Computed values

| Compound | Space group | Theory | Result |
|---|---|---|---|
| SnNaCl$_3$ | Pna2$_1$ | r2SCAN+rVV10, for one domain at 0 K | size of the longitudinal piezoelectric coefficient d along c 44.1 pC/N |
| Rb3TbF6 | R3 | r2SCAN, for one domain at 0 K | size of the longitudinal piezoelectric coefficient d along c 44.1 pC/N |
| Pb$_2$CsClF$_4$ | P4mm | r2SCAN+rVV10, for one domain at 0 K | size of the longitudinal piezoelectric coefficient d along c 5.9 pC/N |
| AlCaSiH | P3m1 | r2SCAN, for one domain at 0 K | size of the longitudinal piezoelectric coefficient d along c 16.2 pC/N |
| Ba(OH)Cl | P63mc | r2SCAN+rVV10, for one domain at 0 K | size of the longitudinal piezoelectric coefficient d along c 3.1 pC/N |
| Cs3Pb2F7 | C2/c | a symmetry test for piezoelectricity | size of the longitudinal piezoelectric coefficient d along c 0.0 pC/N; largest coupling of a longitudinal thickness vibration 0.0 %; largest longitudinal piezoelectric strain coefficient 0.0 pC/N; largest longitudinal piezoelectric stress coefficient 0.00 C/m²; largest transverse coefficient e31,f of a clamped film 0.00 C/m²; largest longitudinal piezoelectric voltage coefficient 0 mV m/N |
| LuIn6P7S28 | I-4 | r2SCAN+rVV10, for one domain at 0 K | size of the longitudinal piezoelectric coefficient d along c 0.0 pC/N |
| MgNa$_2$SiS$_4$ | Pc | r2SCAN, for one domain at 0 K | size of the longitudinal piezoelectric coefficient d along c 35.2 pC/N |
| wurtzite MgSe | P6$_3$mc | r2SCAN+rVV10, for one domain at 0 K | size of the longitudinal piezoelectric coefficient d along c 11.1 pC/N |
| AlNaF$_4$ | Cmcm | a symmetry test for piezoelectricity | size of the longitudinal piezoelectric coefficient d along c 0.0 pC/N; largest coupling of a longitudinal thickness vibration 0.0 %; largest longitudinal piezoelectric strain coefficient 0.0 pC/N; largest longitudinal piezoelectric stress coefficient 0.00 C/m²; largest transverse coefficient e31,f of a clamped film 0.00 C/m²; largest longitudinal piezoelectric voltage coefficient 0 mV m/N |
| K3TbCl6 | R3 | r2SCAN, for one domain at 0 K | size of the longitudinal piezoelectric coefficient d along c 14.4 pC/N |
| CsLi4Cl5 | Amm2 | r2SCAN, for one domain at 0 K | size of the longitudinal piezoelectric coefficient d along c 33.2 pC/N |
| CoBaNaH$_6$ | P6$_3$mc | r2SCAN, for one domain at 0 K | size of the longitudinal piezoelectric coefficient d along c 17.5 pC/N |
| WNbLiO$_6$ | R3 | r2SCAN, for one domain at 0 K | size of the longitudinal piezoelectric coefficient d along c 9.6 pC/N |
| Li$_2$HF | P3m1 | r2SCAN, for one domain at 0 K | size of the longitudinal piezoelectric coefficient d along c 39.3 pC/N |
| ZnSrGeO$_4$ | I$\bar{4}$ | PBEsol, for one domain at 0 K | size of the longitudinal piezoelectric coefficient d along c 0.0 pC/N |
| defect wurtzite C$_2$HN$_3$ | - | PBEsol, for one domain at 0 K | size of the longitudinal piezoelectric coefficient d along c 0.3 pC/N |
| Ca$_2$SbO$_6$H$_3$ | P6$_3$cm | r2SCAN, for one domain at 0 K | size of the longitudinal piezoelectric coefficient d along c 15.4 pC/N |
| AlNaSiO$_4$ | I$\bar{4}$ | r2SCAN, for one domain at 0 K | size of the longitudinal piezoelectric coefficient d along c 0.0 pC/N |
| BiAcO$_2$Se | Amm2 | r2SCAN, for one domain at 0 K | size of the longitudinal piezoelectric coefficient d along c 20.5 pC/N |
| Li2HgCl4 | I-42m | r2SCAN+rVV10, for one domain at 0 K | size of the longitudinal piezoelectric coefficient d along c 0.0 pC/N |
| LiYRuH6 | F-43m | r2SCAN, for one domain at 0 K | size of the longitudinal piezoelectric coefficient d along c 0.0 pC/N |
| rhombohedral KIO$_3$ | R3m | r2SCAN, for one domain at 0 K | size of the longitudinal piezoelectric coefficient d along c 63.4 pC/N |
| Ti$_2$HoKO$_6$ | Pmc2$_1$ | r2SCAN, for one domain at 0 K | size of the longitudinal piezoelectric coefficient d along c 17.0 pC/N |
| Na4Ba3SrH12 | Pm | r2SCAN, for one domain at 0 K | size of the longitudinal piezoelectric coefficient d along c 5.1 pC/N |
| ZnI$_2$O$_6$ | P2$_1$ | r2SCAN, for one domain at 0 K | size of the longitudinal piezoelectric coefficient d along c 0.0 pC/N |
| NaBaRhH6 | F-43m | r2SCAN, for one domain at 0 K | size of the longitudinal piezoelectric coefficient d along c 0.0 pC/N |
| HgRb$_6$Se$_4$ | P6$_3$mc | r2SCAN+rVV10, for one domain at 0 K | size of the longitudinal piezoelectric coefficient d along c 42.5 pC/N |
| K$_2$TeSe$_2$ | Immm | a symmetry test for piezoelectricity | size of the longitudinal piezoelectric coefficient d along c 0.0 pC/N; largest coupling of a longitudinal thickness vibration 0.0 %; largest longitudinal piezoelectric strain coefficient 0.0 pC/N; largest longitudinal piezoelectric stress coefficient 0.00 C/m²; largest longitudinal piezoelectric voltage coefficient 0 mV m/N; hydrostatic piezoelectric coefficient 0.0 pC/N |
| wurtzite ZnSe | P6$_3$mc | r2SCAN, for one domain at 0 K | size of the longitudinal piezoelectric coefficient d along c 0.4 pC/N |